Task: estimate the LDA result for Ba2ScBiNb2O9 [Cmmm].
Answer: computed band gap 0.00 eV

Task: estimate the r²SCAN+rVV10 result for GeSe3 [P2_1/m, monoclinic] (+1.6% biaxial strain in the (001) plane).
Answer: lattice constant a 5.734 Å, lattice constant b 3.976 Å, lattice constant c 9.294 Å, density 5.103 g/cm³, mean distance to the nearest neighbour 2.392 Å and shortest distance from Ge to its first shell of neighbours 2.584 Å
As measured, unstrained Ge0.25Se0.75 (alloy, amorphous) has a density of 4.35 g/cm³.

Task: estimate the r²SCAN+D3(BJ) result for Ca3Bi3As2PS3 [Cm].
Answer: formation energy -1.12 eV per atom

Task: estimate the LAK result for post-perovskite MgGeO3 (+1% biaxial strain in the (001) plane, other dimensions held).
Answer: electron effective mass 0.30 electron masses